Calculated properties

Calculations on MoBr2* dissociation into MoBr* and Br* on the Si-terminated (112) surface of tetragonal MoSi2 with 12.1 preadsorbed O atoms per nm² (1.24 nm² surface supercell) with rev-vdW-DF2 (remark: this method puts whole depositions too far uphill; the surface itself rearranges; a bond is so stretched that an adsorbate may be little more than its pieces; the layer rearranges into a higher form than its reference, and a lower one may exist; the layer has a lower arrangement that the search missed; may include a further rebuilding of the surface; the products may have a lower form, or attract) yield a reaction energy E_rxn, non-interacting separate adsorbates of 0.14 eV.
With ωB97M-V//ωB97X-D3(BJ), we obtain for gaseous AlH(iBu) (name: hydrido(isobutyl)aluminium) an energy change of the cation on relaxation from the neutral geometry of -1.02 eV and an energy change of the anion on relaxation from the neutral geometry of -0.38 eV.
With PBE0-D3(BJ), we obtain for the gas-phase reaction Mn(CF3)(CO)5 → Mn(CF3)(CO)4 + CO (remark: this method missed its lab check) a bond-breaking enthalpy at 298 K of 154.7 kJ/mol and a reaction entropy at 298 K and 1 bar of 144 J/(mol K).
With ωB97M-V//ωB97X-D3(BJ), we obtain for the gas-phase dissociation MoCl2(NMe2)⁻ → MoCl2 + NMe2⁻ (remark: not checked against measurements) an energy of dissociation at 0 K of 4.25 eV.
Calculations on gaseous IrCl3(NH2)⁻ (triplet, anion of: amidotrichloroiridium) with ωB97X-D3(BJ) (remark: a ground state's spin is unsure) yield a max. Hirshfeld spin on any one Cl atom of 0.10 and a net spin population on the amido moiety in the Hirshfeld scheme of 0.31.
Calculations on the gas-phase dissociative electron attachment e⁻ + GaMe(OAc) → Ga(OAc)⁻ + CH3 with PBE0-D3(BJ)//ωB97X-D3(BJ) (remark: not checked against measurements) yield a thermochemical threshold at 0 K of 1.01 eV.
Calculations on a free-standing 3.1 nm thick (111) film of Cu (Fm-3m) (15 atomic layers, with 9 F atoms/nm² adsorbed in an ordered layer on the top face, 300 K, current along [1-21]) with r2SCAN (remark: not checked against measurements) yield a ballistic conductance per unit width G/W of 39.6 G₀/nm, a ballistic conductance per unit cross-sectional area of 0.991 ×10¹⁵ S/m², an area-normalized ballistic conductance relative to bulk of 0.879, a σ/σ_bulk (same constant τ) of 0.757 and a ballistic conductance relative to the clean film along the same crystal direction of 0.912.
Calculations on CH2CHCH2-covered Ir(111) (1.03 nm² surface supercell) with rev-vdW-DF2 (remark: lies above a mixture of thinner and denser layers in rev-vdW-DF2) yield a work function at a coverage of 5.8 per nm² of 4.13 eV and a mean net charge per adsorbate from Bader analysis, coverage 5.8 per nm² of -0.20 e.
Calculations on AlH(acac)* → AlH* + acac* on IrAl(110) (Al/Ir termination) (acac: acetylacetonate) with rev-vdW-DF2 (remark: this method missed its lab check; a bond is so stretched that an adsorbate may be little more than its pieces; the saddle has no imaginary mode on a rigid slab; the surface itself rearranges; the barrier may be far too high, as the path may not begin at the reactant's lowest pose) yield an energy barrier for the surface reaction from the adsorbed initial state of 1.96 eV.
With optB88-vdW on rev-vdW-DF2 geometries, we obtain for an ordered monolayer of the amine C4H11N (R-NH2 → RNH2*, R = butyl) on clean Cu2O(111) (areal density 3.23 nm⁻², 1-molecule supercell) (remark: this kind of calculation missed its lab check; such changes were mostly too negative; a non-stoichiometric surface may be more stable; includes a rearrangement of the surface) a work function change upon coating (vacuum level shift, no band bending) of -2.48 eV.
With PBEsol on HSE06 geometries, we obtain for a pair made of a carbon atom occupying a silicon lattice site and an aluminum atom occupying a silicon lattice site in beta-Si3N4 (charge 0, spin 1/2, about C1 symmetry, nucleus: N with 2 Si at 1.72 Å, with the most spin) a ¹⁴N Fermi contact hyperfine constant of 17.3 MHz, an axial part b of the ¹⁴N hyperfine interaction (A∥ = a_iso + 2b) of 29.8 MHz, a ¹⁴N quadrupole coupling constant e²qQ/h of 3.90 MHz and a site spin magnetisation (Voronoi-cell integration) of 0.623 electrons.
Calculations on diffusion of the Si vacancy along the coincidence interface of Si-terminated NiSi2(111) with Ti-terminated TiN(111) (coincidence-site match of 7:12 surface cells, θ = 10.9°, TiN strain -2.8%, -2.8%) with PBEsol (remark: the same calculation in r2SCAN missed its lab check; an idealized interface) yield a segregation energy referenced to the identical defect in bulk NiSi2 (negative values favor segregation) of 0.04 eV.
With transition-state theory on r²SCAN+rVV10, we obtain for one HCl molecule in amorphous-phase SiO2 (at the bottleneck of one simulation cell, within a ring of 7 Si and 7 O, centered 2.1 Å from the nearest atom of the unperturbed glass, shortest contact H···O 2.06 Å) (remark: not checked against measurements; a learned potential made the glass; uncertain by an order of magnitude or more; a real film may be far more permeable) a log_10 of the 200 °C dilute-gas permeability through that cell, expressed in mol s⁻¹ m⁻¹ Pa⁻¹ of -27.0, a log_10 of the 400 °C dilute-gas permeability through that cell, expressed in mol s⁻¹ m⁻¹ Pa⁻¹ of -23.5 and a log_10 of the 900 °C dilute-gas permeability through that cell, expressed in mol s⁻¹ m⁻¹ Pa⁻¹ of -19.8.
With r2SCAN, we obtain for a cadmium atom occupying a silicon lattice site in zinc-blende SiGe (ordered alloy, charge state -2) (remark: such values missed their lab check; one k-point can split like atoms by about 0.3 eV) an initial-state E_B(defective) − E_B(pristine) for Ge 2p, averaged over 4 atoms 2.5 Å from the defect center of -1.24 eV.
Calculations on the reaction Pt(CH3)(Cp)* → Pt(Cp)* + CH3* on Si-terminated PtSi(011) (axes b < a < c) with RPBE//rev-vdW-DF2 (remark: the surface itself rearranges; the saddle is mainly another motion than the bond's breaking) yield an energy barrier for the surface reaction from the adsorbed initial state of 0.18 eV.
With RPBE on r²SCAN+rVV10 geometries, we obtain for (001)-oriented polar orthorhombic HfO2 (space group Pca2_1) between short-circuited (111)-oriented silver electrodes (monodomain ferroelectric 8 cation layers thick, fcc Ag strained to be commensurate with it, sharp interfaces, zero of polarization at cubic fluorite) (remark: the same calculation in r2SCAN+rVV10 missed its lab check; includes any change in the interface's bonding) an electron barrier change ΔΦ_n upon polarization switching (away from the electrode minus toward it) of 0.36 eV.
With HSE06 ΔSCF on r²SCAN+rVV10 geometries, we obtain for a surface O atom (bonded to 2 H and Hf; donating an H bond to Cl; 0.2 Å above the adsorbate-free surface's top heavy atom) beside intact adsorbed BCl3 on hydroxylated monoclinic HfO2 (-111) facet with 2.3 terminal OH and 2.3 μ-OH groups per nm² (θ = 0.76 nm⁻²) (remark: its lab check passed, but had no case like this; a bond of the surface opens) an E_B(O 1s) (adsorbate-free surface E_vac = 0, calibrated to one experimental line) of 539.40 eV and a XPS chemical shift of O 1s from the substrate component of 4.20 eV.
Calculations on interstitial Li atom at a coherent twin interface on the (111) plane of InAs (F-43m) (ortho-twin, in the +1 charge state) with HSE06 on r²SCAN geometries (remark: not checked against measurements) yield a minimum segregation energy over sites in the planar fault, for the side of the polar fault on which the defect has the lower energy, negative if bound to the fault of 0.002 eV and a minimum segregation energy over sites near the planar fault, for the side of the polar fault on which the defect has the lower energy, negative if bound to the fault of -0.006 eV.
Calculations on the band of the Si-H stretch of SiH bonded to two Cl and Si (one mode per cell) at the reacting site after the step SiH2Cl2(g) → SiHCl2* + H* (at the two atoms of one dimer (bare Si and bare Si)) on clean Si0.25Ge0.75(001)-2×1 (2.5 nm² supercell) with PBEsol (remark: not checked against measurements; the product may have lower forms) yield an integrated IR absorption intensity per cell, polarised along the surface normal of 1.4 km/mol.
Calculations on LaRu3Si2 (P6/mmm) (r2SCAN lattice parameters and atomic positions) with HSE06 yield a ballistic-limit conductance per cross-sectional area, current crossing the (0001) plane of 0.284 ×10¹⁵ S/m², a ballistic-limit conductance per cross-sectional area, current crossing the (10-10) plane of 0.130 ×10¹⁵ S/m², a ballistic-limit conductance per cross-sectional area, current crossing the (11-20) plane of 0.128 ×10¹⁵ S/m² and a ballistic-limit conductance per cross-sectional area, current crossing the (10-11) plane of 0.266 ×10¹⁵ S/m².
Calculations on C on O's site in cubic Y2O3 (Ia-3) with DD-RSH-CAM (remark: the host's gap may be too wide) yield an ε(-1/-2) − E_v of 5.29 eV and an E_c − ε(-1/-2) of 1.79 eV.
Calculations on anatase (TiO2)_8 containing 1 substitutional Ce at Ti positions (stress-free, space group Cmm2) with r²SCAN+rVV10 (remark: not checked against measurements) yield an average Ti–ligand bond length of 1.940 Å, an effective co-ordination number of titanium of 5.7, an average Ce–ligand bond length of 2.206 Å and an effective co-ordination number of cerium of 5.8.
Calculations on a pair made of an oxygen self-interstitial and an aluminum atom occupying a zinc lattice site in InGaZnO4 (P2/m) (Ga/Zn row ordering, q = +1, O site with 2 Ga neighbors at 1.89–1.90 Å and 2 Zn neighbors at 1.99–2.34 Å) with r2SCAN (remark: such values missed their lab check) yield an initial-state ΔBE(O 1s) vs. defect-free crystal (single atom at r = 3.3 Å from defect center) of 0.64 eV, an initial-state ΔBE(O 1s) vs. defect-free crystal (single atom at r = 3.4 Å from defect center) of 0.57 eV, an initial-state ΔBE(O 1s) vs. defect-free crystal (single atom at r = 3.6 Å from defect center) of 0.65 eV and an initial-state ΔBE(O 1s) vs. defect-free crystal (single atom at r = 4.0 Å from defect center) of 0.72 eV.
Calculations on the removal of one surface atom as GaF3(g) on rearranged form of fluorinated β-Ga2O3(010), with terminal F and bridging F, after replacing 0.7 O per nm² by 2 F each (surface unit cell of 1.37 nm²) with rev-vdW-DF2//r²SCAN+rVV10 (remark: not checked against measurements; an upper bound) yield a lowest removal energy found among the sites, with any ligands supplied by the surface of 3.11 eV.
With r²SCAN-D4//ωB97X-D3(BJ), we obtain for the gas-phase dissociative ionization e⁻ + RhCp(CO)(CNMe) → Rh(CO)(CNMe)⁺ + Cp + 2 e⁻ (CNMe: methyl isocyanide) (remark: not checked against measurements; a ground state's spin is unsure) a thermochemical threshold at 0 K of 10.51 eV.
Calculations on an O atom (in C3H5O2; bonded to C; accepting an H bond from O) of reacted EtCOOH (split into C3H5O2 (on Al) and H (on O)) on clean α-Al2O3(0001) slab (θ = 0.73 nm⁻²) with PBEsol ΔSCF on r²SCAN+rVV10 geometries (remark: other products may be lower) yield an E_B(O 1s) (adsorbate-free surface E_vac = 0, calibrated to one experimental line) of 537.09 eV and a XPS chemical shift of O 1s from the substrate component of 1.63 eV.
Calculations on the gas-phase protolysis Ru(EtCp)(dmpd) + CH3OH → Ru(CH3O)(EtCp) + Hdmpd (Hdmpd: 2,4-dimethyl-1,3-pentadiene, dmpd: 2,4-dimethylpentadienyl) with ωB97X-D3(BJ) yield a bond length r(Ru–C) (reactant 1, reacting bond) of 2.13 Å, a Mayer bond order (MBO) of the reactive Ru–C bond in the first reactant of 2.96, a Hirshfeld partial charge on the Ru atom of the first reactant of 0.34 e, a separation between the H and O atoms of the second reactant's reacting bond of 0.96 Å and a Mayer's bond order for the reacting hydrogen-oxygen bond in the second-listed reactant of 0.98.
With RPBE, we obtain for an aluminum monovacancy in Cu2Al3 (P-3m1) (remark: the same calculation in r2SCAN missed its lab check on diffusion in compounds; its lowest form is Cu vacancy plus Cu on Al's site) an in-plane migration energy E_m (⊥ c) of 0.76 eV, a sum of defect formation energy and basal-plane migration barrier, stoichiometric crystal at 300 °C of 0.93 eV, a basal-plane migration barrier relative to the lowest metastable state on the path of 0.62 eV, a migration energy E_m (∥ c) of 0.83 eV, a Q∥c (formation plus migration), stoichiometric crystal at 300 °C of 1.01 eV and a migration energy along c, referenced to the lowest-energy metastable state on the migration path of 0.69 eV.
With r2SCAN, we obtain for zirconium solute at the Σ9 (221)[1-10] coincidence-site-lattice symmetric tilt boundary in bcc molybdenum (substitutional at the most compressed Mo site, one solute per 0.89 nm²) (remark: this method missed its lab check) a solute binding energy relative to a substitutional site in bulk Mo, negative if bound of 0.86 eV.
Calculations on gaseous Ti(vinyl)4 (name: tetravinyltitanium) with binary-encounter-Bethe (BEB) theory on Hartree-Fock orbitals with an ωB97M-V threshold (remark: not checked against measurements; Hartree-Fock's electronic state may differ from DFT's) yield a 70 eV total electron ionisation (EI) cross-section of 23.1 Å², a 100 eV total electron ionisation (EI) cross-section of 22.4 Å², a 200 eV total electron ionisation (EI) cross-section of 17.6 Å², a 500 eV total electron ionisation (EI) cross-section of 10.3 Å² and a 1000 eV total electron ionisation (EI) cross-section of 6.25 Å².
Calculations on Zr5AgPb3 (P63/mcm) (r2SCAN structure) with LAK + Boltzmann transport with a constant relaxation time (remark: the same calculation in r2SCAN missed its lab check on Hall coefficients for a constant mean free path; the mean Hall coefficient's sign depends on the scattering that is assumed; so anisotropic that a polycrystal's value can lie far from the mean) yield an initial slope dρ_H/dB of the ordinary Hall resistivity for B ∥ a at 295 K (negative if electron-like) of -7.16 ×10⁻¹⁰ m³/C, a low-field ordinary Hall coefficient R_H at 295 K for B ∥ c of 4.19 ×10⁻¹⁰ m³/C and an ordinary Hall coefficient R_0 in the weak-field limit at 295 K, averaged over directions (negative for electron-like carriers) of -3.38 ×10⁻¹⁰ m³/C.
With ωB97M-V//ωB97X-D3(BJ), we obtain for Rh(O)H⁺ → H⁺ + RhO in the gas phase (remark: not checked against measurements) an energy of dissociation at 0 K of 6.79 eV.